r²SCAN predicts that Al solute at the Σ5(210)[001] STGB in fcc Ir (substituting on the most compressed Ir site, one solute atom per 0.83 nm²) (remark: this method missed its lab check) has a segregation energy from a substitutional site in bulk Ir (negative if bound) of -0.03 eV.
GGA-PBEsol predicts that sulfur at the coincidence-lattice interface between the (111) face of Ir and the (001) face of TiN (one solute atom per 1.02 nm², matched at 16:11 surface cells, rotated by 4.3°, TiN strained by 3.6% and 0.3%) (remark: not checked against measurements; an idealized interface, with no sites tried inside the TiN) has a segregation energy from a substitutional site in bulk Ir (negative if bound) (most stable site) of -1.47 eV.